Computed values

rev-vdW-DF2 predicts that the reaction CH2CHCCH2* → CH2CCHCH* + H* on Ru(10-15) has a C-H separation at the saddle point for the dissociating bond of 1.52 Å, a magnitude of the TS imaginary frequency with the slab atoms held fixed of 741 cm⁻¹, a net Bader charge of the adsorbate at the transition state of -0.83 e and a ZPVE correction to the forward barrier height of -0.15 eV.